Calculated properties

With HSE06 hybrid DFT, we obtain for Zr3HfTi2GeSi2 (space group Amm2) (remark: doubtful: it includes the strain energy of another functional's geometry) a mixing energy relative to Zr3Ti3GeSi2 and Zr3Hf3GeSi2 in the P-62m structure of 7.583 meV atom⁻¹.